Crystal; Symmetry; Case; Method; Near-Fermi-level density of states (DOS, window half-width ≈ 0.4 eV) [states/eV per atom]
Au6Ag intermetallic; P4/mmm; Zn incorporated on the Ag sublattice, 1 of 4 replaced; vdW-DF3-opt2; 0.262